First-principles data

Calculations on wurtzite-derived orthorhombic ZnSnN2 (Pna21) with the Bethe-Salpeter equation for an X-ray absorption spectrum (on r²SCAN's bands) (remark: at one of N's 2 sites) yield a N K-edge XANES first-peak cross section (BSE) of 2.05 Mb.
With r2SCAN meta-GGA, we obtain for Ag3Al4 (R-3m) (wavelength: 1064, thickness: 10) a smallest principal value of ħω_p of 5.95 eV, an intermediate principal plasma energy normalized to the largest of 1, an optical reflectivity at a wavelength of 1064 nm of 75 %, a plasmonic quality factor −ε_1/ε_2 at 1064 nm of 0.84, a L* colour parameter of 90 and an a* of 1.
With r²SCAN+U with the gap of HSE06, with independent particles, we obtain for NaNdFeWO6 (P21) an extinction coefficient κ of the film at a wavelength of 248 nm of 0.48 and a n (film, λ = 248 nm) of 2.81.
Calculations on Tm6CoTe2 (P-62m) with r2SCAN meta-GGA yield a cell volume per atom of 25.2 Å³ per atom.
Calculations on CaPd4Si3 (P21/m) with r2SCAN meta-GGA yield a formation energy of -0.70 eV per atom.
Calculations on Sr4Nb3O10 (I4/mmm) with r2SCAN meta-GGA yield a √⟨v_F²⟩ of 5.24 10⁵ m/s, a plasma frequency ω_p along a of 4.24 eV, a plasma frequency for light polarized along b of 4.24 eV and a plasma frequency along the c axis of 1.42 eV.
With r2SCAN meta-GGA, we obtain for Zr6ZnTe2 (P-62m) a cell volume per atom of 21.8 Å³ per atom.
With HSE06 hybrid DFT, we obtain for Mn3O4 (I41/amd) (wavelength: 671) a 671 nm refractive index calculated with the HSE06 hybrid functional of 2.16 and a double refraction at 671 nm calculated from HSE06 hybrid-functional bands of 0.306.